First-principles data

tetragonal ZrRu2Ge [P4/mmm, no. 123] was studied in DFT (r2SCAN), where its enthalpy of formation equals -0.60 eV atom⁻¹.

Within hybrid DFT (HSE06), orthorhombic ordered Al2S2Te0.5Se0.5 [Imm2, no. 44] is found to have an enthalpy of formation of -1.08 eV atom⁻¹.

chalcopyrite AgTlSe2 was studied in PBEsol+D3(BJ), where its enthalpy of formation equals -0.07 eV atom⁻¹.

orthorhombic Zr4N [Cmmm, no. 65] was studied in DFT-PBEsol, where its enthalpy of formation equals -0.78 eV atom⁻¹.